Simulation summary

At the r2SCAN level, the (001) surface of NdFe2Al [Pmma] shows an electron work function of 3.24 eV.
According to r2SCAN, the (001) surface of CaCu2P2 [I4/mmm] has an electron work function of 2.92 eV.
At the r2SCAN level, the (310) facet of Ni7Pd3 [C2/m] shows an electron work function of 4.58 eV.
At the r2SCAN level, the (001) facet of Ta2V3C4 [C2/m] shows an electron work function of 3.59 eV.
According to r2SCAN, the (110) facet of SrPdIn3 [I4mm] has an electron work function of 3.52 eV.
At the PBEsol level, the (110) facet of Y6Ga2N [Fm-3m] shows an electron work function of 2.65 eV.
According to r2SCAN, the (0001) surface of Sc4CoNi2 [R-3m] has an electron work function of 2.73 eV.
According to r2SCAN, the (10-12) facet of Pd3Au2Bi [P-3m1] has an electron work function of 4.73 eV.
At the r2SCAN level, the (11-20) facet of Cr5Ga [P-3m1] shows an electron work function of 4.65 eV.
According to r2SCAN, the (411) facet of Pr12Ni6Tl [Im-3] (spin-unpolarized) has an electron work function of 2.79 eV.
At the r2SCAN level, the (10-14) facet of ThUC2 [R-3m] shows an electron work function of 2.13 eV.
At the r2SCAN level, the (103) facet of Ni3Rh4 [I4/mmm] shows an electron work function of 4.62 eV.
According to r2SCAN, the (211) surface of CaPd3O4 [Pm-3n] has an electron work function of 4.87 eV.
According to r2SCAN, the (001) facet of Mn3Ga4 [C2/m] has an electron work function of 4.90 eV.
According to r2SCAN, the (01-14) facet of Li4MgGe [P-3m1] has an electron work function of 3.28 eV.
At the r2SCAN level, the (110) surface of Ti2TaSn [Fm-3m] shows an electron work function of 4.23 eV.
At the r2SCAN level, the (211) facet of ditungsten boride [I4/mcm] shows an electron work function of 4.80 eV.
At the r2SCAN level, the (40-3) facet of V8MoCr2 [C2/m] shows an electron work function of 4.70 eV.
According to r2SCAN, the (10-12) facet of Ti2Sn [P63/mmc] has an electron work function of 4.08 eV.
According to r2SCAN, the (001) facet of TbPtGe2 [Immm] has an electron work function of 2.76 eV.
According to r2SCAN, the (20-1) facet of Y5Au2 [C2/c] has an electron work function of 3.30 eV.
According to r2SCAN, the (101) facet of MgNi4As2 [P42/mnm] (spin-unpolarized) has an electron work function of 4.35 eV.
At the PBEsol level, the (011) facet of Ti3IrN [Cmcm] shows an electron work function of 3.93 eV.
At the r2SCAN level, the (321) surface of Ti5AlSb2 [I4/mcm] shows an electron work function of 4.12 eV.